Within DFT (r2SCAN), HgMo3Te3 [P63/m] is found to have a magnetization M of 0.04 μB per atom. tetragonal CuNbTiZr [P4/nmm, #129] was studied in r2SCAN+rVV10, where its magnetization M equals 0.00 μB per atom. Within DFT (r2SCAN), LaCuF6 [R-3m] is found to have a magnetization M of 0.00 μB per atom. Within DFT (r2SCAN), YCdSn [P63/mmc] is found to have a magnetization M of 0.00 μB per atom. hexagonal OsCo₂HfB₂ [P6/mmm, #191] was studied in DFT (r2SCAN), where its magnetization M equals 0.00 μB per atom. Within DFT (r2SCAN), orthorhombic Os₄GdGeSi [Cmmm, #65] is found to have a magnetization M of 0.01 μB per atom. orthorhombic RhRu₂Mn₃Si₃ [Amm2, #38] was studied in DFT (r2SCAN), where its magnetization M equals 1.40 μB per atom. Within DFT (r2SCAN), hexagonal GaMgSc [P6₃/mmc, #194] is found to have a magnetization M of 0.00 μB per atom. hexagonal AlCu₃Mn₂ [P6₃/mmc, #194] was studied in DFT (r2SCAN), where its magnetization M equals 0.00 μB per atom. hexagonal BeLiN [P6₃mc, #186] was studied in r2SCAN+rVV10, where its magnetization M equals 0.00 μB per atom. orthorhombic IrCr₂V₃Si₂ [Pmm2, #25] was studied in DFT (r2SCAN), where its magnetization M equals 0.00 μB per atom. Na2ZnGeO4 [Pc] was studied in DFT (r2SCAN), where its magnetization M equals 0.00 μB per atom. Within HSEsol, monoclinic Al₂ZnSb₂Te [Cm, #8] is found to have a magnetization M of 0.00 μB per atom. cubic VMnMg₆S₈ [Fm3̄m, #225] was studied in DFT (PBE), where its magnetization M equals 0.00 μB per atom. Within r2SCANh, tetragonal HfBi₂O₄Br₂ [I4/mmm, #139] is found to have a magnetization M of 0.00 μB per atom. Mg3Ti4Nb2N9 [I41/a] was studied in DFT (r2SCAN), where its magnetization M equals 0.00 μB per atom. Within r2SCAN+U, hexagonal iron(III) fluoride [P6₃/mcm, #193] (remark: the magnetic order is undecided) is found to have a magnetization M of 1.25 μB per atom. orthorhombic yttrium fluoride was studied in r2SCAN0, where its magnetization M equals 0.00 μB per atom. Within DFT (r2SCAN), tetragonal Al₂ReNbLi₂ [P4/nmm, #129] is found to have a magnetization M of 0.04 μB per atom. Within DFT (r2SCAN), orthorhombic NiLa₂Ge₃ [Fmmm, #69] is found to have a magnetization M of 0.00 μB per atom. Na3Ni2RuO6 [C2/m] was studied in r2SCAN+U (remark: the magnetic order is undecided), where its magnetization M equals 0.00 μB per atom. tetragonal Cu₅NaSe₃ [P4/nmm, #129] was studied in hybrid DFT (HSE06), where its magnetization M equals 0.00 μB per atom. Within r2SCAN+U, monoclinic CrAl₂BO₆ [P2₁, #4] is found to have a magnetization M of 0.00 μB per atom. ZrTi2AlSi [I4/mmm] was studied in DFT (r2SCAN), where its magnetization M equals 0.00 μB per atom. trigonal RhTl₂LiCl₆ [P3̄m1, #164] was studied in r2SCAN+rVV10, where its magnetization M equals 0.00 μB per atom. Within DFT (PBE), cubic AlPt₂Y [Fm3̄m, #225] is found to have a magnetization M of 0.00 μB per atom. Within r2SCAN+U, rhombohedral CrNaF₆ [R3̄, #148] (remark: the magnetic order is undecided) is found to have a magnetization M of 0.12 μB per atom. Within DFT (r2SCAN), Cs2TeSe4 [Cmcm] is found to have a magnetization M of 0.00 μB per atom. Within DFT (r2SCAN), cubic BeRu₂Cr [Fm3̄m, #225] is found to have a magnetization M of 0.00 μB per atom. tetragonal AlSr₂BaO₄F [I4/mcm, #140] was studied in DFT (r2SCAN), where its magnetization M equals 0.00 μB per atom. Within DFT (r2SCAN), monoclinic TiBeLi₂O₄ [Pc, #7] is found to have a magnetization M of 0.00 μB per atom. cubic WPdBa₂O₆ [Fm3̄m, #225] was studied in DFT (r2SCAN), where its magnetization M equals 0.00 μB per atom.